[r²SCAN] Rh2VCa (space group P4/mmm): spontaneous magnetization = 0.14 T, spin polarization ratio at the Fermi level = -3 %
[r²SCAN] TaZnBa2O6 (space group Fm-3m): spontaneous magnetization = 0.086 T, spin polarization ratio at the Fermi level = -89 %